DFT results

According to HSE03, HfMoSi2C4 (No. 156) (biaxially strained by -1% in the (0001) plane) (remark: doubtful: the average over energy may be far from the value at the Fermi level itself, and can even change the other way) has a density of states within about 0.2 eV of the Fermi energy of 0.328 states/eV per atom.
According to r2SCAN, Ti3Mg2 (No. 166) (biaxially strained by -1.6% in the (0001) plane) has a density of states within about 0.2 eV of the Fermi energy of 0.999 states/eV per atom, a spin polarisation near the Fermi level of -2.86 %, a largest on-site spin moment of 1.040 μ_B, an E_strained − E_unstrained of 4.633 meV atom⁻¹ and a mean in-plane normal stress in the tension-positive convention of -2.512 GPa.
At the HSE06 level, delta′-niobium nitride (uniaxial [1-100] strain of +1.5%) shows a density of states within about 0.2 eV of the Fermi energy of 0.131 states/eV per atom, an E_strained − E_unstrained of 4.284 meV atom⁻¹ and a uniaxial normal stress (compression negative) of 8.450 GPa.
According to mBEEF, Ba2MgIn3 (No. 8) ((001) biaxial strain, ε∥ = +1.5%, ε⊥ = 0) has a density of states within about 0.2 eV of the Fermi energy of 0.500 states/eV per atom.
At the HSE06 level, WRu3 (No. 221) shows a density of states within about 0.2 eV of the Fermi energy of 0.695 states/eV per atom and an average vF of 6.011 10⁵ m/s.
According to vdW-DF-cx, Nb2PdNiZn2In2 (No. 115) has a density of states within about 0.2 eV of the Fermi energy of 0.832 states/eV per atom.
According to SG4, CaHg2 (No. 74) has a density of states within about 0.2 eV of the Fermi energy of 0.477 states/eV per atom.
At the r2SCAN level, Rh2AuGe (No. 123) shows a density of states within about 0.2 eV of the Fermi energy of 0.624 states/eV per atom and an average vF of 3.160 10⁵ m/s.